Calculated properties

According to HSE06 hybrid DFT, CsCdBiBr6 (P312) has a C33 of 10.54 GPa, a C44 of 4.16 GPa, a VRH Poisson's ratio of 0.334, a longitudinal wave speed c_L in a polycrystal of 2.020 km s⁻¹, a transverse wave speed c_T in a polycrystalline solid of 1.009 km s⁻¹ and a θ_D from elastic constants of 96.59 K.

At the r2SCAN meta-GGA level, CaTa7O9 (P4/mmm) shows a C33 of 410.5 GPa, a C44 of 79.14 GPa, a VRH Poisson's ratio of 0.273, a longitudinal wave speed c_L in a polycrystal of 5.981 km s⁻¹, a transverse wave speed c_T in a polycrystalline solid of 3.343 km s⁻¹ and a θ_D from elastic constants of 477.4 K.

At the rev-vdW-DF2 level, AlInSi2Te6 (P312) shows a C33 of 29.64 GPa, a C44 of 8.43 GPa and a VRH Poisson's ratio of 0.256.

At the HSE06 hybrid DFT level, RhPdAs (P4/nmm) shows a C33 of 319.6 GPa, a C44 of 29.04 GPa, a VRH Poisson's ratio of 0.370, a longitudinal wave speed c_L in a polycrystal of 4.809 km s⁻¹, a transverse wave speed c_T in a polycrystalline solid of 2.185 km s⁻¹ and a θ_D from elastic constants of 295.2 K.

According to r2SCAN meta-GGA, V3Pd2Pt (P4/mmm) (remark: doubtful) has a C33 of 367.2 GPa.

At the r2SCAN meta-GGA level, KCuH3 (P63/mmc) shows a C33 of 166.3 GPa, a C44 of 10.85 GPa, a VRH Poisson's ratio of 0.239, a longitudinal wave speed c_L in a polycrystal of 4.533 km s⁻¹, a transverse wave speed c_T in a polycrystalline solid of 2.655 km s⁻¹ and a θ_D from elastic constants of 374.5 K.

According to r2SCAN meta-GGA, Hf6CO2 (P-31m) (remark: doubtful) has a C33 of 315.9 GPa.

According to DFT (PBEsol), Zr4C3 (R-3m) has a C33 of 285.2 GPa, a C44 of 65.49 GPa, a VRH Poisson's ratio of 0.246, a longitudinal wave speed c_L in a polycrystal of 6.746 km s⁻¹, a transverse wave speed c_T in a polycrystalline solid of 3.914 km s⁻¹ and a θ_D from elastic constants of 529.9 K.

At the BEEF-vdW level, Ba2CoCuN (P4/mmm) shows a C33 of 202.8 GPa, a C44 of 17.17 GPa, a VRH Poisson's ratio of 0.278, a longitudinal wave speed c_L in a polycrystal of 3.970 km s⁻¹, a transverse wave speed c_T in a polycrystalline solid of 2.203 km s⁻¹ and a θ_D from elastic constants of 254.4 K.

According to DFT (PBEsol), Zr6SnBi2 (P-62m) has a C33 of 149.9 GPa, a C44 of 50.80 GPa, a VRH Poisson's ratio of 0.327, a longitudinal wave speed c_L in a polycrystal of 4.419 km s⁻¹, a transverse wave speed c_T in a polycrystalline solid of 2.242 km s⁻¹ and a θ_D from elastic constants of 263.1 K.

At the r2SCAN meta-GGA level, Ir8Si (I4/mmm) (on the lattice of Ni8Si) shows a C33 of 1586 GPa, a C44 of 596.2 GPa, a VRH Poisson's ratio of 0.349, a longitudinal wave speed c_L in a polycrystal of 7.982 km s⁻¹, a transverse wave speed c_T in a polycrystalline solid of 3.842 km s⁻¹ and a θ_D from elastic constants of 588.1 K.

According to DFT (PBEsol), Pb4GeTe5 (R-3m) has a C33 of 70.71 GPa, a C44 of 48.83 GPa, a VRH Poisson's ratio of 0.236, a longitudinal wave speed c_L in a polycrystal of 3.281 km s⁻¹, a transverse wave speed c_T in a polycrystalline solid of 1.929 km s⁻¹ and a θ_D from elastic constants of 200.9 K.

At the DFT (PBEsol) level, Zr2PtCo3Si4 (P-4m2) shows a C33 of 317.1 GPa, a C44 of 97.47 GPa, a VRH Poisson's ratio of 0.311, a longitudinal wave speed c_L in a polycrystal of 6.298 km s⁻¹, a transverse wave speed c_T in a polycrystalline solid of 3.300 km s⁻¹ and a θ_D from elastic constants of 458.8 K.

At the DFT (PBEsol) level, TlIn4I5 (R-3m) shows a C33 of 21.60 GPa, a C44 of 15.53 GPa, a VRH Poisson's ratio of 0.321, a longitudinal wave speed c_L in a polycrystal of 2.257 km s⁻¹, a transverse wave speed c_T in a polycrystalline solid of 1.158 km s⁻¹ and a θ_D from elastic constants of 113.2 K.

At the BEEF-vdW level, SrI2 (R-3m) shows a C33 of 10.85 GPa, a C44 of 2.35 GPa and a VRH Poisson's ratio of 0.296.

According to DFT (PBEsol), NbRhAl5 (P4/mmm) has a C33 of 249.5 GPa, a C44 of 78.97 GPa, a VRH Poisson's ratio of 0.276, a longitudinal wave speed c_L in a polycrystal of 6.816 km s⁻¹, a transverse wave speed c_T in a polycrystalline solid of 3.792 km s⁻¹ and a θ_D from elastic constants of 499.2 K.

At the HSE06 hybrid DFT level, FrCrSe2 (R-3m) shows a C33 of 91.03 GPa, a C44 of 26.66 GPa, a maximum local spin moment of 3.266 μ_B, a VRH Poisson's ratio of 0.235, a longitudinal wave speed c_L in a polycrystal of 3.548 km s⁻¹ and a transverse wave speed c_T in a polycrystalline solid of 2.087 km s⁻¹.

At the DFT (PBEsol) level, W8Re (I4/mmm) shows a C33 of 544.1 GPa, a C44 of 159.9 GPa, a VRH Poisson's ratio of 0.292, a longitudinal wave speed c_L in a polycrystal of 5.265 km s⁻¹, a transverse wave speed c_T in a polycrystalline solid of 2.851 km s⁻¹ and a θ_D from elastic constants of 379.3 K.

According to DFT (PBEsol), BaAuZn2Pb (I4mm) has a C33 of 79.12 GPa, a C44 of 21.28 GPa, a VRH Poisson's ratio of 0.334, a longitudinal wave speed c_L in a polycrystal of 3.036 km s⁻¹, a transverse wave speed c_T in a polycrystalline solid of 1.515 km s⁻¹ and a θ_D from elastic constants of 174.8 K.

According to DFT (PBEsol), Pb2ZnSnS4 (R-3m) has a C33 of 100.7 GPa, a C44 of 30.56 GPa and a VRH Poisson's ratio of 0.418.

At the r2SCAN meta-GGA level, Pb4GeS2Se3 (R-3m) shows a C33 of 86.04 GPa, a C44 of 48.68 GPa, a VRH Poisson's ratio of 0.252, a longitudinal wave speed c_L in a polycrystal of 3.663 km s⁻¹, a transverse wave speed c_T in a polycrystalline solid of 2.108 km s⁻¹ and a θ_D from elastic constants of 232.8 K.

According to DFT-LDA, Ca2YS3 (P-3m1) has a C33 of 132.2 GPa, a C44 of 69.17 GPa, a VRH Poisson's ratio of 0.227, a longitudinal wave speed c_L in a polycrystal of 6.552 km s⁻¹, a transverse wave speed c_T in a polycrystalline solid of 3.892 km s⁻¹ and a θ_D from elastic constants of 465.8 K.

At the DFT (PBEsol) level, Ti4AlC2O (P-6m2) shows a C33 of 352.2 GPa, a C44 of 128.2 GPa, a VRH Poisson's ratio of 0.197, a longitudinal wave speed c_L in a polycrystal of 8.923 km s⁻¹, a transverse wave speed c_T in a polycrystalline solid of 5.483 km s⁻¹ and a θ_D from elastic constants of 795.1 K.

At the r2SCAN meta-GGA level, HfSe (P6_3/mmc) shows a C33 of 259.3 GPa, a C44 of 139.1 GPa, a VRH Poisson's ratio of 0.234, a longitudinal wave speed c_L in a polycrystal of 4.763 km s⁻¹, a transverse wave speed c_T in a polycrystalline solid of 2.806 km s⁻¹ and a θ_D from elastic constants of 346.3 K.

At the DFT (PBEsol) level, Ti3AlN2 MAX phase shows a C33 of 340.1 GPa, a C44 of 146.8 GPa, a VRH Poisson's ratio of 0.211, a longitudinal wave speed c_L in a polycrystal of 8.860 km s⁻¹, a transverse wave speed c_T in a polycrystalline solid of 5.359 km s⁻¹ and a θ_D from elastic constants of 777.5 K.

According to DFT (PBEsol), Ta2CuCS2 (P3m1) has a C33 of 324.0 GPa, a C44 of 70.97 GPa, a VRH Poisson's ratio of 0.302, a longitudinal wave speed c_L in a polycrystal of 5.424 km s⁻¹, a transverse wave speed c_T in a polycrystalline solid of 2.887 km s⁻¹ and a θ_D from elastic constants of 396.4 K.

At the r2SCAN meta-GGA level, Ba4Al (I4/m) (constrained to the Ba4Ga lattice) shows a C33 of 30.56 GPa, a C44 of 8.61 GPa, a VRH Poisson's ratio of 0.261, a longitudinal wave speed c_L in a polycrystal of 2.348 km s⁻¹, a transverse wave speed c_T in a polycrystalline solid of 1.336 km s⁻¹ and a θ_D from elastic constants of 119.1 K.

According to r2SCAN meta-GGA, BeHgSiSe4 (I-4) has a C33 of 67.17 GPa, a C44 of 34.75 GPa, a VRH Poisson's ratio of 0.267, a longitudinal wave speed c_L in a polycrystal of 3.803 km s⁻¹, a transverse wave speed c_T in a polycrystalline solid of 2.144 km s⁻¹ and a θ_D from elastic constants of 247.3 K.

According to DFT (PBEsol), BaNiPb3 (I4mm) has a C33 of 82.50 GPa, a C44 of 20.83 GPa, a VRH Poisson's ratio of 0.306, a longitudinal wave speed c_L in a polycrystal of 2.944 km s⁻¹, a transverse wave speed c_T in a polycrystalline solid of 1.557 km s⁻¹ and a θ_D from elastic constants of 172.2 K.

According to r2SCAN meta-GGA, Sc6Cu2ZnAg3 (I4mm) has a C33 of 120.5 GPa, a C44 of 54.28 GPa, a VRH Poisson's ratio of 0.308, a longitudinal wave speed c_L in a polycrystal of 4.942 km s⁻¹, a transverse wave speed c_T in a polycrystalline solid of 2.601 km s⁻¹ and a θ_D from elastic constants of 326.2 K.

According to HSE06 hybrid DFT, Ag2TiN2 (P-3m1) has a C33 of 207.1 GPa, a C44 of 34.99 GPa, a VRH Poisson's ratio of 0.325, a longitudinal wave speed c_L in a polycrystal of 5.440 km s⁻¹, a transverse wave speed c_T in a polycrystalline solid of 2.773 km s⁻¹ and a θ_D from elastic constants of 399.0 K.

According to DFT (PBEsol), PtHgF6 (R-3) has a C33 of 54.00 GPa, a C44 of 21.04 GPa, a VRH Poisson's ratio of 0.345 and a longitudinal wave speed c_L in a polycrystal of 2.504 km s⁻¹.